| crystal | space group | case | theory | result | lab value |
|---|---|---|---|---|---|
| CdHOBr | P63mc | +4.5% biaxial strain in the (0001) plane, other dimensions held | HISS | theoretical lowest direct bandgap 3.467 eV | - |
| Sn3ZrS6Se2 | R-3m, no. 166 | on the lattice of TiSn3S6Se2 | r2SCAN | theoretical lowest direct bandgap 0.746 eV | - |
| ordered Sc0.25Ga0.25Al0.5N | P2/m, no. 10 | - | r2SCAN | theoretical lowest direct bandgap 2.282 eV | - |
| NbYN2 | P63/mmc, no. 194 | - | HISS | theoretical lowest direct bandgap 0.962 eV; Voigt–Reuss–Hill shear modulus 187.1 GPa; modulus of elasticity (Hill average) 455.8 GPa; elastic constant C11 502.0 GPa; elastic constant C12 152.8 GPa; elastic constant C13 133.5 GPa | - |
| TlSrO6I | P312, no. 149 | - | PBEsol+D3 | theoretical lowest direct bandgap 1.267 eV | - |
| Mg5HgCdS7 | R3m, no. 160 | - | r²SCAN+D3(BJ)+SOC | theoretical lowest direct bandgap 1.702 eV | - |
| ordered Mg0.25Cd0.25Hg0.5S | Cm, no. 8 | - | HSE06 | theoretical lowest direct bandgap 1.417 eV | - |
| 15R-ZnS | R3m | +3.6% uniaxial strain along [11-20], other dimensions held | HSE12s | theoretical lowest direct bandgap 3.388 eV | unstrained ZnS (β, F-43m): band gap = 3.54 eV (300 K) |
| Ga3AsSb2 | Cmc21, no. 36 | - | HSE06 | theoretical lowest direct bandgap 0.527 eV | - |
| wolframite-type indium tantalate | - | +1% biaxial strain in the (001) plane | HSE12s | theoretical lowest direct bandgap 5.894 eV; strain-induced change in total energy 2.354 meV/atom; ⟨σ∥⟩ (tension positive) 3.116 GPa | - |
| TiSi2C3 | P3m1 | - | PBEsol | theoretical lowest direct bandgap 1.229 eV | - |
| LaCaNaF6 | P3, no. 143 | -1% biaxial strain in the (0001) plane | r²SCAN+SOC | theoretical lowest direct bandgap 7.450 eV | - |
| LiLaCaS3 | C2/m, no. 12 | - | r2SCAN | theoretical lowest direct bandgap 2.304 eV | - |
| BiLu2SbO6 | R3, no. 146 | +0.5% biaxial strain in the (0001) plane | WC | theoretical lowest direct bandgap 3.121 eV | - |
| zinc-blende indium nitride | - | -0.8% biaxial strain in the (001) plane | SCAN0 | theoretical lowest direct bandgap 1.422 eV | unstrained InN (zincblende, F-43m): band gap = 0.61 eV (direct) |
| zinc-blende cadmium telluride | - | -1.6% uniaxial strain along [110] | LDA (VWN) | theoretical lowest direct bandgap 0.350 eV | unstrained CdTe (F-43m): band gap = 1.49 eV (300 K) |
| Ag2ScInS4 | I-4 | - | PBEsol0+SOC | theoretical lowest direct bandgap 3.254 eV | - |
| ordered AlP0.25As0.5Sb0.25 | R3m, no. 160 | - | HSE06 | theoretical lowest direct bandgap 1.448 eV; reciprocal of the direction-averaged inverse hole effective mass 0.279 mₑ | - |
| RbB3S5 | P1, no. 1 | - | HSE06 | theoretical lowest direct bandgap 3.575 eV | - |
| Nb3HfS6 | R-3, no. 148 | - | HSE06 | theoretical lowest direct bandgap 1.121 eV | - |
| PbZr2GeS6Se2 | Cm, no. 8 | at 4.5 GPa | vdW-DF2 | theoretical lowest direct bandgap 0.661 eV | - |
| ordered La3CuSi0.5Ge0.5Se7 | P3, no. 143 | - | HSE06 | theoretical lowest direct bandgap 2.504 eV | - |
| Zn4Cd3O7 | R3m, no. 160 | - | HSEsol+SOC | theoretical lowest direct bandgap 1.195 eV | - |
| AgLaOSe | P4/nmm, no. 129 | -1% uniaxial strain along [001] | DD-RSH-CAM+SOC | theoretical lowest direct bandgap 2.466 eV | - |